First-principles data

Boltzmann equation in PET-OMat, on a structure that the potential relaxed and DFT didn't gives LiMoO2 in R-3m (temperature: 300) an average phonon linewidth as a percentage of frequency at 300 K from a BTE calculation with a machine learning potential (MLP) of 12.36 %.